Computed values

Y4SiTe3 in Cmmm by r2SCAN+rVV10 → average volume per atom 28 Å3/atom
Ba8AuSn2 in C2/m by r2SCAN meta-GGA → average volume per atom 45 Å3/atom
SnGe2O6 in C2/c by r2SCAN meta-GGA → average volume per atom 13 Å3/atom
Cd4SeF6 in R-3m by r2SCAN meta-GGA → average volume per atom 15 Å3/atom
AlCu2Te3 in Cc by r2SCAN+rVV10 → average volume per atom 26 Å3/atom
AuPt9V2 in P4/mmm by r2SCAN meta-GGA → average volume per atom 15 Å3/atom
Ag2SrSbCl8 in P2/m by r2SCAN+rVV10 → average volume per atom 27 Å3/atom
Ta2Mn3S8 in Pbam by r2SCAN meta-GGA → average volume per atom 20 Å3/atom
In7Pt4Y3 in C2/m by r2SCAN meta-GGA → average volume per atom 22 Å3/atom
Zn2Rb2Te3 in C2/m by r2SCAN+rVV10 → average volume per atom 35 Å3/atom
NbPd9Sn2 in P4/mmm by r2SCAN meta-GGA → average volume per atom 16 Å3/atom
Pt6VY in P4/mmm by r2SCAN meta-GGA → average volume per atom 16 Å3/atom
Na2P3 in Fmmm by r2SCAN meta-GGA → average volume per atom 22 Å3/atom
Pa6CBr15 in Im-3m by r2SCAN+rVV10 → average volume per atom 31 Å3/atom
ZnIrRh14 in Amm2 by r2SCAN meta-GGA → average volume per atom 14 Å3/atom
Ni2ZrHf3 in Cmcm by r2SCAN meta-GGA → average volume per atom 18 Å3/atom
CaYAg2 in P4/mmm by r2SCAN meta-GGA → average volume per atom 24 Å3/atom
In3Pt12Ge in P4/mmm by r2SCAN meta-GGA → average volume per atom 16 Å3/atom
Pt2IrRh2 in Immm by r2SCAN meta-GGA → average volume per atom 14 Å3/atom
Ca2Pd4Sn3Bi in P-4m2 by r2SCAN meta-GGA → average volume per atom 23 Å3/atom
GdNaFr2I6 in Fm-3m by r2SCAN+rVV10 → average volume per atom 45 Å3/atom
BaAu2Zn2 in P4/nmm by r2SCAN meta-GGA → average volume per atom 23 Å3/atom
Sn2Rh2Mg in P4/mbm by r2SCAN meta-GGA → average volume per atom 18 Å3/atom
PtNiCoTa in Pmmm by r2SCAN meta-GGA → average volume per atom 13 Å3/atom
Bi5Y6Te in C2/m by r2SCAN+rVV10 → average volume per atom 31 Å3/atom
WCs3S4 in Pnma by r2SCAN+rVV10 → average volume per atom 35 Å3/atom
Te2Se in P63/mmc by r2SCAN+rVV10 → average volume per atom 28 Å3/atom
In5Ir2Ba in Immm by r2SCAN meta-GGA → average volume per atom 24 Å3/atom
Ir3Ni2Y in P6/mmm by r2SCAN meta-GGA → average volume per atom 16 Å3/atom
NiSrF5 in P21/c by r2SCAN+U → average volume per atom 13 Å3/atom
SnAgLaSe3 in Cmcm by r2SCAN+rVV10 → average volume per atom 26 Å3/atom
Sm2SiCl2 in P-3m1 by r2SCAN+rVV10 → average volume per atom 27 Å3/atom